Computed values

crystal & functional & q(Co) (Hirshfeld, reactant 1) [e] & d(C–I) of the reacting bond in the second reactant [Å] & Mayer bond order of the reacting C-I bond in the second reactant & net atomic charge of the reacting C in reactant 2 by Hirshfeld partitioning [e] \\
\hline
gas-phase oxidative-addition pathway from Co(CH$_2$CHCH$_2$)(CO)$_2$ + CH$_3$CH$_2$I to Co(CH$_2$CHCH$_2$)(C$_2$H$_5$)I(CO)$_2$ & ωB97X-D3(BJ) & -0.01 & 2.13 & 1.03 & -0.08 \\